## Ag8Hg8MnSb7Se16 (P1, no. 1)
r2SCAN+rVV10 results
density: 7.16 g/cm³
energy above competing phases: 102 meV/atom
cohesive energy: 2.57 eV/atom
states at Fermi level: 0.00 per eV per atom

## Sr2Ta2O7 (Fd-3m, no. 227)
r2SCAN results
density: 7.16 g/cm³
energy above competing phases: 56 meV/atom
cohesive energy: 6.85 eV/atom

## MoAs2O6 (Aea2, no. 41)
r2SCAN+rVV10 results
formation energy: -1.6 eV per atom

## Sr16Y8Ta7SbO48 (I4/m)
r2SCAN results
net magnetic moment: 0.0 μB per atom